DFT results

adsorbate-free Si(100) with buckled Si-Si dimers in a p(2×2) arrangement, N atom (in C2H6N; bonded to 2 C, and to Si of the surface) of reacted Ta(NMe2)5 (split into C6H18N3Ta (on Si) and 2 × C2H6N (on Si)), adsorbed at an areal density of 0.85/nm² by PBEsol ΔSCF on r²SCAN+rVV10 geometries (remark: not checked against measurements; other products may be lower) → shift of the N 1s binding energy relative to N bonded to 2 C and Ta in gaseous Ta(NMe2)5, mean over 5 alike atoms 0.43 eV
polar-oriented Al0.25Ga0.75N with Si3N4 overlayers, N atom (bonded to 2 Si at 1.72 to 1.77 Å and 1 Ga at 1.96 Å; 0.0 Å from the defect's centre; 1.3 Å into the amorphous Si3N4 from the interface at the metal face (0001) of Al0.25Ga0.75N) at an N dangling bond (backed by two Si and one Ga) (charge -1; 1.3 Å into the amorphous Si3N4 from the interface at the metal face (0001) of Al0.25Ga0.75N) in a stack by HSE06 ΔSCF (remark: atoms' shifts narrowly missed their lab check; one small model of the interface) → N 1s core-level shift relative to the same atom in the defect-free structure -2.12 eV
amorphous Al2O3 with 7.2 OH per nm², N atom (in C16H41N4Ta; bonded to H, 2 C and Ta) of reacted Ta(NtBu)(NEt2)3 (turned into C16H41N4Ta (with H2 from the slab, on O)), coverage 0.45 per nm² by PBEsol ΔSCF on r²SCAN+rVV10 geometries (remark: not checked against measurements; one small patch, and a learned potential made the glass; the surface is metastable, as it has a lower form; other products may be lower) → N 1s XPS binding-energy shift relative to the N with 2 C neighbours and one Ta neighbour in gas-phase Ta(NtBu)(NEt2)3 1.98 eV
clean m-ZrO2(-111), N atom (bonded to 2 H and N, and to Zr of the surface; donating an H bond to O) of intact adsorbed N2H4, adsorbed at an areal density of 0.75/nm² by HSE06 ΔSCF on r²SCAN+rVV10 geometries (remark: not checked against measurements) → N 1s binding energy minus that of N bonded to 2 H and N in gaseous N2H4 0.37 eV
HfSiO4 [I41/amd], N on O's site next to Ti on Hf's site, charge -1, atom: N with 1 Si at 1.68 Å, 1 Ti at 1.83 Å and 1 Hf at 2.25 Å, part of the defect by r²SCAN ΔSCF (remark: such values missed their lab check) → N 1s core-level binding energy shift relative to substitutional N on the O site in charge state -1 0.74 eV, initial-state contribution to the N 1s core-level shift relative to substitutional N on the O site in charge state -1 1.03 eV, final-state relaxation contribution to the N 1s BE shift (reference: N on the O sublattice at charge -1) -0.29 eV
Si3N4(0001) (β phase, NH2: 6.0 nm⁻², NH: 6.0 nm⁻²), N atom (in C4H13N2Si; bonded to 2 H and Si) of the adsorbed product of the step N-SiH2(NEt2)* + NH2 → N-SiH(NH2)(NEt2)* + H (earlier: SiH2(NEt2)2 binds at N-H and loses NEt2 as HNEt2), adsorbed at an areal density of 0.67/nm² by PBEsol ΔSCF on r²SCAN+rVV10 geometries (remark: not checked against measurements; the product may have lower forms) → ΔEB(N 1s) vs. N bonded to 2 C and Si in gas-phase SiH2(NEt2)2 -1.02 eV
clean Ti(0001), N atom (in H3N2; bonded to 2 H and N, and to Ti of the surface) of the adsorbed product of the step N2H4 → NHNH2* + H* (N2H4 dissociates at a bond to H), adsorbed at an areal density of 0.84/nm² by PBEsol ΔSCF on r²SCAN+rVV10 geometries (remark: not checked against measurements; the product may have lower forms) → EB(N 1s) + Φ(adsorbate-free surface) − EB(N 1s, N bonded to 2 H and N in N2H4 gas) -1.01 eV
α-cristobalite SiO2(101) with 4.9 Q³ silanols/nm², N atom (in C11H24N3Zr; bonded to H, 2 C and Zr; donating an H bond to O) of reacted ZrCp(NMe2)3 (turned into C11H24N3Zr (with H from the slab, on O)), adsorbed at an areal density of 0.61/nm² by PBEsol ΔSCF on r²SCAN+rVV10 geometries (remark: not checked against measurements; other products may be lower) → ΔEB(N 1s) referenced to the mean of 3 N atoms bonded to 2 C and Zr in gas-phase CpZr(NMe2)3 2.40 eV